## trigonal Zn2BeS2Se (P3m1)
DFT-PBEsol results
incompressibility: 77 GPa

## MgZnO2 (R-3m), +1.5% biaxial strain in the (11-20) plane
DFT-PBEsol results
theoretical band gap: 2.34 eV
experiment: Mg0.5Zn0.5O (alloy): band gap 4.5 eV (film, metastable solid solution)

## cubic PtHfSi (F-43m), -0.75% biaxial strain in the (111) plane
SevenNet-l3i5 (machine-learned potential) results
elastic strain energy: 1.136 meV per atom
⟨σ_∥⟩ (tension positive): -1.280 GPa

## TaWCo6 (P-6m2)
DFT-r2SCAN results
remark: without LO-TO splitting
maximum zone-center phonon frequency (no LO-TO splitting): 314 1/cm